Calculated properties

AlAs4Ga3 [P3m1]
functional: r²SCAN
calculated E_g^dir: 1.080 eV
measured: Ga0.75Al0.25As (alloy, F-43m): band gap 1.81 eV (film, 300 K, direct, reflectivity)

AsGa5Sb2Se3 [Pmm2]
functional: DFT-LDA
calculated E_g^dir: 0.192 eV